DFT results

Crystal & Space group & Functional & net magnetic moment μ [μ_B/atom] \\
\hline
Li5Sr2Mg2O2F9 & P4mm & r²SCAN & 0.00 \\
Li2Lu2CO2 & R-3m, rhombohedral & r²SCAN & 0.00 \\
MgTaVCoIr2Sb3 & Cc, monoclinic & r²SCAN & 0.00 \\
Mg5Pd5Sb & Pmm2, orthorhombic & r²SCAN+rVV10 & 0.00 \\
Mg3Al4C4S & P6_3/mmc, hexagonal & r²SCAN & 0.00 \\
SnGeSi2 & Pna21 & r²SCAN & 0.00 \\
TlIO3 & R3m, rhombohedral & r²SCAN & 0.00 \\
CsKSb & Pnma, orthorhombic & r²SCAN+rVV10 & 0.00 \\
BiInO3 & Pnma, orthorhombic & r²SCANh & 0.00 \\
Ge5Te2 & P-4m2, tetragonal & rev-vdW-DF2 & 0.00 \\
CsTa2RuTe2Se & P2_1/m, monoclinic & vdW-DF3-opt2 & 0.00 \\
LaBeB3O7 & Pc, monoclinic & r²SCAN+rVV10 & 0.00 \\